Ta3WCo8 [P3m1, no. 156]
functional: SG4
density of states within about 0.4 eV of the Fermi level: 1.469 states/eV per atom

HfPd6Zn5 [Cmmm, no. 65], neutral Pd monovacancy (next to 2 Hf, 4 Pd and 6 Zn), 36-atom cell
functional: HSEsol
density of states within about 0.4 eV of the Fermi level: 0.259 states/eV per atom

SrMgAlSn2 [I-4m2]
functional: DFT-HSE06
density of states within about 0.4 eV of the Fermi level: 0.296 states/eV per atom

Sc2AgGa [Fm-3m, no. 225], neutral Ga antisite on the Ag site, 32-atom cell
functional: DFT-HSE06
density of states within about 0.4 eV of the Fermi level: 0.496 states/eV per atom

Hf3Zr2CN4 [I4/mmm], Ta substituting for Zr, 1 in 10
functional: r²SCAN+SOC
remark: doubtful
density of states within about 0.4 eV of the Fermi level: 0.261 states/eV per atom

Co6Ga5Ge [Cmmm], neutral Ga vacancy (site 1 of 3), 36-atom cell
functional: DFT (LDA)
density of states within about 0.4 eV of the Fermi level: 0.660 states/eV per atom

La6HfSc2 [Immm, no. 71]
functional: MS0
density of states within about 0.4 eV of the Fermi level: 1.428 states/eV per atom
energy of mixing from La2Sc and La2Hf in the Immm structure: 2.506 meV/atom

Zr3Co4Ge2Si2 [Immm, no. 71], neutral Co antisite on the Ge site, 33-atom cell
functional: optB88-vdW
density of states within about 0.4 eV of the Fermi level: 0.789 states/eV per atom

Ti4Fe3Ni [Pmmm, no. 47], Zr dopant on a Ti site (next to 8 Fe), 1 in 16
functional: DFT-r2SCAN
density of states within about 0.4 eV of the Fermi level: 0.732 states/eV per atom

Zr5C3N2 [R-3m, no. 166]
functional: DFT-HSE06
density of states within about 0.4 eV of the Fermi level: 0.189 states/eV per atom

Al2Mo4W [R3m, no. 160]
functional: DFT-HSE06
density of states within about 0.4 eV of the Fermi level: 0.557 states/eV per atom
energy of mixing from Al2W5 and Al2Mo5 in the R-3m structure: -19.71 meV/atom

ScRhGaAl4 [P4/mmm, no. 123], Zn dopant on an Al site, 1 in 16
functional: DFT-r2SCAN
density of states within about 0.4 eV of the Fermi level: 0.265 states/eV per atom

Ti6VMoC4 [R3m, no. 160]
functional: r²SCAN+SOC
density of states within about 0.4 eV of the Fermi level: 0.708 states/eV per atom

Mg2ZrRh [F-43m, no. 216], In dopant on a Mg site (next to 4 Mg and 4 Zr), 1 in 16
functional: DFT-HSE06
density of states within about 0.4 eV of the Fermi level: 0.667 states/eV per atom

CaHfAg2Sb4 [P4mm, no. 99]
functional: r²SCAN+D3(BJ)-ATM
density of states within about 0.4 eV of the Fermi level: 0.355 states/eV per atom

ZnGa3Al12 [P4/mmm], neutral Al vacancy (site 1 of 5), 32-atom cell
functional: optPBE-vdW
density of states within about 0.4 eV of the Fermi level: 0.396 states/eV per atom